Computed values

At the transition-state theory on HSE06-D3(BJ)//r2SCAN+rVV10 with a CCSD(T) cluster correction level, the reaction BH2* + H* → BH* + H2(g) (elimination from an adsorbed fragment; the group's H leaves with the other site's H, and its B atom bonds to that site) at two bonded surface atoms (Si-BH2 and Si-H) on otherwise hydrogen-covered (110) surface of silicon (1.25 nm² cell) (remark: not checked against measurements; an unconfirmed saddle) shows a log10 of the first-order rate constant for barrier crossing in 1/s at 400 °C of -1.7, a log10 of the first-order rate constant for barrier crossing in 1/s at 600 °C of 2.0, a log10 of the first-order rate constant for barrier crossing in 1/s at 800 °C of 4.4 and a log10 of the first-order rate constant for barrier crossing in 1/s at 1000 °C of 6.0.
At the transition-state theory on rev-vdW-DF2//r2SCAN+rVV10 level, the reaction O-H* + Hf(MeCp)2Me(OMe) → O-Hf(MeCp)2Me* + MeOH (first ligand exchange) on α-cristobalite SiO2(101) with 4.9 single silanols per nm² (1.63 nm² cell) (remark: r2SCAN+rVV10 missed its lab check on barriers) shows a log10 of the surface reaction rate constant in s⁻¹, starting from the adsorbed state, at 100 °C of 7.9, a log10 of the surface reaction rate constant in s⁻¹, starting from the adsorbed state, at 200 °C of 8.8, a log10 of the surface reaction rate constant in s⁻¹, starting from the adsorbed state, at 300 °C of 9.3 and a log10 of the surface reaction rate constant in s⁻¹, starting from the adsorbed state, at 400 °C of 9.7.